{"formula": "TiSi2", "sg": "C2/c", "case": "Nb substituting for Ti, 1 in 10", "xc": "HSE06 hybrid DFT", "density of states within about 0.4 eV of the Fermi energy [states/eV per atom]": 0.231}
{"formula": "Ni3Ti-type TiPd₃", "case": "Sb-for-Pd substitution (site 2 of 2), on 1 of 36 sublattice sites", "xc": "rMS-RPBEl", "density of states within about 0.4 eV of the Fermi energy [states/eV per atom]": 0.650}
{"formula": "Pt₄AgTe₈", "sg": "No. 119", "case": "Cl-for-Te substitution (4-fold site), on 1 of 16 sublattice sites", "xc": "OFR2", "density of states within about 0.4 eV of the Fermi energy [states/eV per atom]": 0.384}
{"formula": "C14 Be₂W", "sg": "No. 194", "case": "neutral Be-on-W antisite, supercell of 36 atoms", "xc": "HSE06 hybrid DFT", "density of states within about 0.4 eV of the Fermi energy [states/eV per atom]": 0.196}
{"formula": "Y₃RhIn₂Al₃", "sg": "No. 157", "case": "Fe-for-Al substitution, on 1 of 9 sublattice sites", "xc": "DFT-LDA", "density of states within about 0.4 eV of the Fermi energy [states/eV per atom]": 0.587, "spin polarisation in the vicinity of the Fermi level [%]": -11.87, "net μ_spin per cell [Bohr magnetons]": 3.101, "maximum spin magnetic moment on a single atom [Bohr magnetons]": 2.614}
{"formula": "Au₅Sn", "sg": "No. 155", "xc": "BEEF-vdW", "density of states within about 0.4 eV of the Fermi energy [states/eV per atom]": 0.279}
{"formula": "ordered Sn₀.₂₅Ge₀.₆₂₅Si₀.₁₂₅", "sg": "No. 1", "xc": "r2SCAN meta-GGA", "density of states within about 0.4 eV of the Fermi energy [states/eV per atom]": 0.052}
{"formula": "BaMg₂AuSi", "sg": "No. 107", "xc": "r2SCAN+SOC", "density of states within about 0.4 eV of the Fermi energy [states/eV per atom]": 0.393}